When the conversion of surface-bound CH$_3$OH to surface-bound CH$_2$OH and one H adatom on Ru(10-15) with acac preadsorbed at an areal density of 1.8 nm⁻² (1.69 nm² cell, acac: acetylacetonate) is calculated with RPBE//rev-vdW-DF2, the activation barrier from the adsorbed reactant is 1.05 eV and the reverse activation barrier from the separately adsorbed products is 1.18 eV.

When a Ga atom (with a share of the trapped electrons; neighbours O at 1.90, 1.90 and 1.91 Å; nearest metal In at 2.76 Å; 1.7 Å from the defect) at an O vacancy holding one H (charge -1; as H on metal; the missing O was bonded to 1 In and 2 Ga; nearest metals Ga at 1.7 Å, Ga at 1.9 Å, In at 1.9 Å, In at 3.2 Å and In at 3.3 Å) in amorphous In-Ga mixed oxide with a molar In-to-Ga ratio of 2:1 is calculated with LAK on r²SCAN geometries (remark: such values missed their lab check; a learned potential made the glass; it may ionize in a larger cell; metals trap two of the electrons, and in HSE06 such forms are almost never as stable as charge +1), the quadrupole coupling C_Q of ⁷¹Ga is 17.0 MHz and the field-gradient asymmetry η is 0.78.

When a C atom (in a molecule with no bond to the surface; bonded to 2 H, C and S; one of 2 alike) of intact adsorbed Et2S on α-cristobalite SiO2(101) with 4.9 single silanols per nm² (coverage 0.61 per nm²) is calculated with r²SCAN+rVV10, the bond length C-H is 1.09 Å, the bond length C-C is 1.52 Å, the bond length C-S is 1.82 Å and the height above the adsorbate-free surface's top heavy atom is 1.6 Å.

We ran LAK + defect scattering theory on interstitial B next to a vacancy of Al in Al (Fm-3m) and found that its residual resistivity in the dilute limit is 4.10 μΩ cm per at.%.

We ran r²SCAN with semicore states on an In atom (bonded to 5 O at 2.06 to 2.41 Å) in a-In–Ga–Zn–O with cation ratio In:Ga:Zn = 1:1:2 (undefected host, quenched structure no. 8) (remark: such values missed their lab check, which had only other elements; a learned potential made the glass) and found that its quadrupole coupling C_Q of ¹¹⁵In is -223 MHz.

When an O atom (bonded to 2 In and 2 Zn; 2.90 Å from the defect) at an O vacancy holding two H (charge +2; as one H on metal and a hydroxyl; the missing O was bonded to 1 In and 3 Zn; nearest metals Zn at 1.9 Å, Zn at 2.0 Å, In at 2.2 Å, Zn at 2.2 Å and Zn at 2.8 Å) in amorphous In-Zn mixed oxide with a molar In-to-Zn ratio of 1:2 is calculated with r²SCAN (remark: not checked against measurements; a learned potential made the glass; without the cell's charged background, about 0.2 eV higher per unit of positive charge; with the core hole its sign may differ), the initial-state O 1s binding-energy shift (relative to its element's mean in the defect-free film) is 0.27 eV and the initial-state O 1s binding-energy shift (relative to the same atom without the defect) is 0.04 eV.

When Tc substituting for Ti (TcTi) in rutile TiO$_2$ (spin magnetic moments of 1 and 2 μB in charge states +2 and +1, respectively) is calculated with HISS (remark: depends on the cell's size), the mass-weighted displacement ΔQ between the charge states (+2/+1) is 2.25 amu^½ Å and the largest displacement of an atom between the charge states (+2/+1) is 0.12 Å.

We ran RPBE on r²SCAN+rVV10 geometries on a wurtzite AlN(0001) thin film sandwiched between RhAl(110) electrodes under short-circuit conditions (8 cation planes thick, CsCl-type RhAl strained to fit the film, abrupt single-domain model, polarized from bottom to top, with one N vacancy in the outermost layer at the bottom interface, one per 83 Å², neutral cell) (remark: not checked against measurements; the electrode is strained by up to 6.4%; an electrode reconstructed) and found that its vacancy formation energy (relative to N2 at 0 K, uncorrected) is 1.87 eV.

When (Y, F) co-substituted perovskite SrZrO$_3$ (1 Y on Zr sites and 1 F on O sites per 8 formula units) (zero-stress geometry in P1, lowest-energy atomic arrangement found, axes chosen so that a$_{pc}$ ≤ b$_{pc}$ ≤ c$_{pc}$) is calculated with LDA (remark: the same calculation in PBEsol on the r2SCAN+rVV10 structure missed its lab check), the optical permittivity along a is 4.42, the optical permittivity along b is 4.53 and the optical permittivity along c is 4.53.

When W substituting for Hf (WHf) in ferroelectric orthorhombic HfO$_2$ (charge -1, spin 3/2, about C1 symmetry, nucleus: O with 2 Hf at 2.01 to 2.11 Å and 1 W at 2.07 Å, 2.07 Å from the atom with the most spin) is calculated with DD-PBE0 on HSE06 geometries (remark: the electron may be partly the host's own), the isotropic ¹⁷O hyperfine coupling a is -1.94 MHz, the axial ¹⁷O hyperfine coupling b (A∥ = a + 2b) is 2.21 MHz and the net spin on the atom (in its Voronoi cell) is 0.113 electrons.

We ran ωB97X-D3(BJ) on the transition state of the gas-phase oxidative addition RhCl(CO) + PH3 → RhH(PH2)Cl(CO) (singlet path) and found that its magnitude of the imaginary frequency is 653 cm-1 and its total Hirshfeld charge on the first reactant's atoms is -0.12 e.

We ran r²SCAN on an O atom (bonded to 1 Ga and 2 Zn; 2.96 Å from the defect) at interstitial H (charge -1; as H on metal; nearest metals Zn at 1.6 Å, Zn at 1.7 Å, Zn at 2.3 Å, Zn at 2.5 Å and Ga at 2.9 Å) in amorphous Ga-Zn mixed oxide with a molar Ga-to-Zn ratio of 1:2 (remark: not checked against measurements; a learned potential made the glass; usually not the lowest form at this charge; without the cell's charged background, about 0.2 eV higher per unit of positive charge; with the core hole its sign may differ) and found that its initial-state O 1s binding-energy shift (relative to its element's mean in the defect-free film) is -0.52 eV and its initial-state O 1s binding-energy shift (relative to the same atom without the defect) is -0.14 eV.